Simulation summary

Calculations on P on the Co site at the Σ9 (221)[1-10] symmetric tilt GB in CaF₂-type CoSi₂ (segregant areal density 2.36 nm^-2) with r²SCAN (remark: the solute's site lies off the boundary plane) yield a shortest P-Si distance of 2.27 Å, a Bader charge of the P solute of -1.70 e and an expansion normal to the boundary, relative to the clean one of 0.14 Å.